BiZnPd<sub>2</sub> (space group Fm-3m, #225), keeping the Pd<sub>2</sub>AgBi lattice
functional: DFT (PBEsol)
⟨d<sub>NN</sub>⟩: 2.841 Å
average distance from the Zn site to its 8 nearest neighbors: 2.841 Å

AlCuAgPt (space group F-43m, #216), keeping the NiAgCuAl lattice
functional: DFT (PBEsol)
⟨d<sub>NN</sub>⟩: 2.571 Å
average distance from the Pt site to its 8 nearest neighbors: 2.571 Å

AlGaO<sub>3</sub> (space group R-3c, #167), keeping the InAlO<sub>3</sub> lattice
functional: DFT (PBEsol)
⟨d<sub>NN</sub>⟩: 1.895 Å
average distance from the Ga site to its 3 nearest neighbors: 1.876 Å

SnNbS<sub>4</sub>, atomically thin sheet, uniaxial strain of +1.5% in the sheet plane, transverse to the shortest primitive vector, no Poisson relaxation
functional: DFT (PBEsol)
⟨d<sub>NN</sub>⟩: 2.488 Å
thickness between the outermost atoms: 2.857 Å
shortest S–X distance (X in the first shell): 2.466 Å
d<sub>max</sub> from S to its first coordination shell: 2.641 Å

Pb<sub>3</sub>Si<sub>3</sub>N<sub>8</sub> (space group R3, #146)
functional: DFT (PBEsol)
⟨d<sub>NN</sub>⟩: 1.839 Å
lattice parameter a: 9.817 Å
unit-cell parameter c: 6.441 Å

Sn<sub>3</sub>Ge<sub>3</sub>N<sub>8</sub> (space group P-6, #174), under uniaxial strain of +2% in the [1-100] direction, other dimensions fixed
functional: DFT (PBEsol)
⟨d<sub>NN</sub>⟩: 1.903 Å
shortest Ge–X distance (X in the first shell): 1.839 Å
d<sub>max</sub> from Ge to its first coordination shell: 1.898 Å

TiZrHf<sub>2</sub>O<sub>8</sub> (space group Pm, #6), +3% equibiaxial strain in (001), other strain components zero
functional: DFT (PBEsol)
⟨d<sub>NN</sub>⟩: 2.022 Å
shortest Hf–X distance (X in the first shell): 2.044 Å
d<sub>max</sub> from Hf to its first coordination shell: 2.392 Å

Al<sub>5</sub>GaN<sub>3</sub>P<sub>3</sub> (space group Cm, #8), +1% equibiaxial strain in (001), other strain components zero
functional: DFT (PBEsol)
⟨d<sub>NN</sub>⟩: 2.067 Å
shortest P–X distance (X in the first shell): 2.248 Å
d<sub>max</sub> from P to its first coordination shell: 2.456 Å

HfZrTi2O8 (space group I-4), +1.5% biaxial strain in the (001) plane, other dimensions held
functional: DFT (PBE)
⟨d<sub>NN</sub>⟩: 1.922 Å
shortest Hf–X distance (X in the first shell): 2.168 Å
d<sub>max</sub> from Hf to its first coordination shell: 2.281 Å

Sc2In2AlN5 (space group R3m), +2.4% biaxial strain in the (0001) plane, other dimensions held
functional: DFT (PBEsol)
⟨d<sub>NN</sub>⟩: 2.248 Å
shortest In–X distance (X in the first shell): 2.314 Å
d<sub>max</sub> from In to its first coordination shell: 2.358 Å

TaAsCl (space group R3m, #160), applied [1-100]–[0001] shear of +1.2%
functional: PBE+D3(BJ)
⟨d<sub>NN</sub>⟩: 2.579 Å
shortest Cl–X distance (X in the first shell): 2.510 Å
d<sub>max</sub> from Cl to its first coordination shell: 2.511 Å

scheelite-type CaMoO4 (space group I41/a), -1.5% biaxial strain in the (001) plane, other dimensions held
functional: DFT (r2SCAN)
⟨d<sub>NN</sub>⟩: 1.880 Å
shortest O–X distance (X in the first shell): 1.773 Å
d<sub>max</sub> from O to its first coordination shell: 1.773 Å

CoAgAl2 (space group P4/mmm), on the lattice of CoCuAl2
functional: DFT (PBEsol)
⟨d<sub>NN</sub>⟩: 2.456 Å
average distance from the Ag site to its 14 nearest neighbors: 2.742 Å

Al<sub>2</sub>InN<sub>3</sub> (space group Cmc2<sub>1</sub>, #36), keeping the YAl<sub>2</sub>N<sub>3</sub> lattice
functional: DFT (PBEsol)
⟨d<sub>NN</sub>⟩: 1.964 Å
average distance from the In site to its 4 nearest neighbors: 2.197 Å

cobalt(II,III) sulfide (Co<sub>3</sub>S<sub>4</sub>) (space group Fd-3m, #227), +2.25% equibiaxial strain in (001), other strain components zero
functional: DFT (PBEsol)
⟨d<sub>NN</sub>⟩: 2.163 Å
shortest Co–X distance (X in the first shell): 2.129 Å
d<sub>max</sub> from Co to its first coordination shell: 2.259 Å

trilithium arsenide (Li<sub>3</sub>As) (space group I4/mmm, #139), keeping the Li<sub>3</sub>Sb lattice
functional: DFT (PBEsol)
⟨d<sub>NN</sub>⟩: 2.818 Å
average distance from the As site to its 8 nearest neighbors: 2.818 Å